We ran PW91 on Na4MgAu (I422) and found that its density of states within about 0.2 eV of the Fermi level is 0.399 states/eV per atom. We ran PBEsol on Sn2RuTaO6 (Fm-3m, #225) and found that its density of states within about 0.2 eV of the Fermi level is 0.351 states/eV per atom, its spin polarisation near the Fermi level is -48.06 % and its largest spin moment on one atom is 0.648 μB. We ran LDA on ZrNbO4 (P-4m2, #115) and found that its density of states within about 0.2 eV of the Fermi level is 0.636 states/eV per atom. We ran rev-vdW-DF2 on ordered In0.5Al0.5BN2 (P3m1, #156) and found that its density of states within about 0.2 eV of the Fermi level is 0.058 states/eV per atom. We ran LDA on RuAg (R-3m, #166) (using the CoAg cell parameters) and found that its density of states within about 0.2 eV of the Fermi level is 1.074 states/eV per atom and its mean Fermi velocity is 4.369 10⁵ m/s. We ran LDA on cubic perovskite strontium ferrate(IV) (Pm-3m, #221) and found that its density of states within about 0.2 eV of the Fermi level is 0.240 states/eV per atom, its spin polarisation near the Fermi level is -32.46 % and its largest spin moment on one atom is 2.629 μB. When it is measured, the ordered moment is 2.7 μB (perovskite, for Fe, 77 K, helical spin structure). When ZnTe (P63/mmc) is calculated with revTPSS, the density of states within about 0.2 eV of the Fermi level is 0.268 states/eV per atom and the mean Fermi velocity is 4.959 10⁵ m/s. When PbMgS2 (P-6m2) is calculated with vdW-DF-C09 (remark: doubtful), the density of states within about 0.2 eV of the Fermi level is 0.211 states/eV per atom. When RuMo2Al (Fm-3m, #225) is calculated with PBE, the density of states within about 0.2 eV of the Fermi level is 1.252 states/eV per atom and the mean Fermi velocity is 3.392 10⁵ m/s. We ran PBEsol on a 2D form of TaMoSe3Te (under an in-plane biaxial strain of +1%) and found that its density of states within about 0.2 eV of the Fermi level is 0.609 states/eV per atom, its energy relative to the unstrained cell is 1.994 meV/atom and its mean in-plane stress, positive in tension is 1.106 N/m. When PdNi3 (C2/m, #12) ([001] axis strained uniaxially by +2.4%) is calculated with revPBE, the density of states within about 0.2 eV of the Fermi level is 1.689 states/eV per atom, the spin polarisation near the Fermi level is -80.43 % and the largest spin moment on one atom is 0.747 μB. We ran PBEsol on AgNiSbCl (R3m, #160) and found that its density of states within about 0.2 eV of the Fermi level is 0.559 states/eV per atom and its mean Fermi velocity is 3.394 10⁵ m/s. We ran optB88-vdW on TaMoS2Te2 (P3m1, #156) and found that its density of states within about 0.2 eV of the Fermi level is 0.577 states/eV per atom. When Hf3Bi2S3 (P-62m) is calculated with revPBE, the density of states within about 0.2 eV of the Fermi level is 0.238 states/eV per atom. We ran PBEsol on LaGeSn (I-4m2, #119) and found that its density of states within about 0.2 eV of the Fermi level is 0.414 states/eV per atom. We ran PBE on LuNiFeO4 (R3m, #160) (biaxially strained by -3% in the (0001) plane) (remark: doubtful) and found that its density of states within about 0.2 eV of the Fermi level is 0.534 states/eV per atom and its spin polarisation near the Fermi level is -80.54 %. When NiCu2Al5 (Pmm2) (on the lattice of NiAg2Al5) is calculated with PBE, the density of states within about 0.2 eV of the Fermi level is 0.384 states/eV per atom. We ran PW91 on PbSiGe2 (R3m) (-3% uniaxial strain along [1-100], other dimensions held) and found that its density of states within about 0.2 eV of the Fermi level is 0.158 states/eV per atom, its mean Fermi velocity is 6.468 10⁵ m/s, its energy relative to the unstrained cell is 6.740 meV/atom and its uniaxial stress, positive in tension is -2.617 GPa. We ran r2SCAN+D3(BJ) on B2NSb (Cmm2) and found that its density of states within about 0.2 eV of the Fermi level is 0.226 states/eV per atom and its mean Fermi velocity is 6.229 10⁵ m/s. We ran rev-vdW-DF2 on YSn3 (Fm-3m, #225) and found that its density of states within about 0.2 eV of the Fermi level is 0.741 states/eV per atom and its mean Fermi velocity is 6.093 10⁵ m/s. When rock-salt ScN (Fm-3m) (+1.12% shear strain between [110] and [001]) is calculated with PW91, the density of states within about 0.2 eV of the Fermi level is 0.022 states/eV per atom, the energy relative to the unstrained cell is 0.760 meV/atom and the shear stress is 1.881 GPa. When LiTiTe2 (P-3m1, #164) is calculated with PBEsol, the density of states within about 0.2 eV of the Fermi level is 0.602 states/eV per atom, the mean Fermi velocity is 3.186 10⁵ m/s, the spin polarisation near the Fermi level is 12.68 %, the largest spin moment on one atom is 0.284 μB, the Drude plasma energy (in the basal plane) is 3.404 eV and the resistivity times mean free path, ρλ (mean over directions) is 19.86 10⁻¹⁶ Ω m². When SnAsGe2 (Pmm2, #25) (under 4 GPa) is calculated with MS2 (remark: doubtful), the density of states within about 0.2 eV of the Fermi level is 0.372 states/eV per atom. We ran rSCAN on Li2AuGe (F-43m) and found that its density of states within about 0.2 eV of the Fermi level is 0.247 states/eV per atom and its mean Fermi velocity is 10.08 10⁵ m/s.